Computed values

4H-GeC (P6_3mc, no. 186), neutral antisite Ge on the C sublattice (site 1 of 2), supercell size: 32 atoms
functional: DFT-HSE06
calculated largest spacing between adjacent energy levels near the Fermi level: 1.719 eV
calculated gap between the highest occupied and lowest unoccupied levels: 1.719 eV